formula & symmetry & case & theory & remark & result \\
\hline
hydroxylated α-Al2O3(0001) surface with 15.3 bridging OH groups per nm² & - & band of the bend of OH bonded to two Al and Hf (the lower in wavenumber of 2 such; one mode per cell) at the reacting site after the step O-H* + HfI4 → O-HfI3* + HI, supercell cross-section 1.4 nm² & PBEsol & such values missed their lab check in r2SCAN+rVV10; the product may have lower forms & harmonic wavenumber 1061 cm-1 \\
Si (silicon) & - & C at a substitutional site complexed with Te at a substitutional site, charge +1, C3v symmetry, local vibrational mode: the only one, 2-fold degenerate & RPBE at r2SCAN's lattice & - & harmonic wavenumber (64-site cell, one k-point) 713 cm-1 \\
C & Fd-3m & interstitial C next to interstitial C, charge +1, C2h symmetry, local vibrational mode: the highest of 5 found about its light atoms, shared by the defect's C and C & RPBE at r2SCAN's lattice & the defect has a further local mode, which wasn't calculated & harmonic wavenumber 1945 cm-1 \\
OH-terminated α-cristobalite SiO2(101) with 4.9 single Si-OH groups per nm² & - & band of the Si-O stretch of OH bonded to Hf and Si (mixed with the motion of the slab's own bonds; one mode per cell) at the reacting site before the step O-HfCl3* + H2O → O-HfCl2(OH)* + HCl (earlier: HfCl4 binds at O-H and loses Cl as HCl), supercell cross-section 1.6 nm² & PBEsol & such values missed their lab check in r2SCAN+rVV10; less sure, as it couples to atoms that were held & harmonic wavenumber 807 cm-1 \\